Computed values

We ran r²SCAN+D3(BJ) on C₇H₆As₂ [#4] (remark: doubtful) and found that its hole mass (harmonic mean over directions) is 2.264 m_e. When Rb2MoOCl5 [I4mm] (+2% biaxial strain in the (110) plane) is calculated with r2SCAN meta-GGA (remark: doubtful), the hole mass (harmonic mean over directions) is 2.345 m_e. When C₈H₇BrO₂Ru [#2] is calculated with HSE06+D3(BJ) (remark: doubtful), the hole mass (harmonic mean over directions) is 7.765 m_e. When CH₄N₂Te [#62] is calculated with r²SCAN+D3(BJ)-ATM+SOC (remark: doubtful), the hole mass (harmonic mean over directions) is 2.121 m_e. We ran mBJ on Al₅As₃Se₃ [#25] and found that its hole mass (harmonic mean over directions) is 1.146 m_e. When C₂₀F₁₈ [#5] is calculated with r²SCAN+D4, the hole mass (harmonic mean over directions) is 5.996 m_e. We ran r²SCAN+rVV10 on C₆H₁₈Cr₂N₁₂ [#148] (uniaxial strain ε = -0.8% along [1-100]) (remark: doubtful) and found that its hole mass (harmonic mean over directions) is 6.259 m_e. When SNF3 [Pnma] is calculated with vdW-DF-cx, the hole mass (harmonic mean over directions) is 3.073 m_e. When Ga₂In₄SSe₅ [#156] (uniaxial strain ε = +2.4% along [1-100]) is calculated with r²SCAN+D3(BJ), the hole mass (harmonic mean over directions) is 0.233 m_e, the energy relative to the unstrained cell is 3.293 meV/atom and the uniaxial stress, positive in tension is 1.643 GPa. When Lu₂O₅Sr₂ [#123] is calculated with DFT (PBEsol) (remark: doubtful), the hole mass (harmonic mean over directions) is 1.529 m_e. We ran DFT (PBEsol) on Ag₄AlB₂GaS₈ [#5] and found that its hole mass (harmonic mean over directions) is 0.817 m_e. We ran r²SCAN+D4 on C₆H₄BrNO [#4] (at p = 8 GPa) and found that its hole mass (harmonic mean over directions) is 2.196 m_e. When CaCl₆In₂Pb [#146] is calculated with DFT (PBEsol), the hole mass (harmonic mean over directions) is 2.661 m_e. When C8H8OS2 [P-1] (+1.5% biaxial strain in the (001) plane, other dimensions held) is calculated with r²SCAN+D3(BJ) (remark: doubtful), the hole mass (harmonic mean over directions) is 4.496 m_e. When Be₂Pb₃S₅ [#12] is calculated with N12, the hole mass (harmonic mean over directions) is 2.804 m_e. When elemental chlorine [#64] (uniaxial strain ε = +2.25% along [100]) is calculated with HSE06+D3 (remark: doubtful), the hole mass (harmonic mean over directions) is 6.095 m_e. We ran DFT-LDA on BeHg₃S₄ [#215] (at p = 0.5 GPa) and found that its hole mass (harmonic mean over directions) is 0.824 m_e. We ran GAM on CdMg₃PbSeTe₄ [#8] (remark: doubtful) and found that its hole mass (harmonic mean over directions) is 1.673 m_e. When a sheet of Zr3TeSeS4 is calculated with rSCAN, the hole mass (harmonic mean over directions) is 0.270 m_e. When O₃PbZn₂ [#71] is calculated with MGGAC, the hole mass (harmonic mean over directions) is 0.789 m_e. When O1-nickel(IV) oxide [#164] (uniaxial ε_[1-100] = +1.6%, ε⊥ = 0) is calculated with DFT-LDA (remark: doubtful: it relaxed to a cell whose proportions differ from the given one's by over 8%), the hole mass (harmonic mean over directions) is 3.224 m_e, the energy relative to the unstrained cell is 2.642 meV/atom and the uniaxial stress, positive in tension is 6.038 GPa. We ran BLYP on zinc monoxide [#156] ((0001) biaxial strain, ε = +2.4%) and found that its hole mass (harmonic mean over directions) is 0.505 m_e, its energy relative to the unstrained cell is 10.97 meV/atom and its mean in-plane stress, positive in tension is 5.481 GPa. In the lab, unstrained ZnO (wurtzite, P63mc) shows a hole mass of 0.59 m_e (single value). When SnO [Pca21] (-1.5% uniaxial strain along [100]) is calculated with LAK, the hole mass (harmonic mean over directions) is 0.851 m_e and the median energy of the optical transitions is 4.647 eV. We ran DFT-LDA on PdTeO3 [P21/m] and found that its hole mass (harmonic mean over directions) is 1.491 m_e.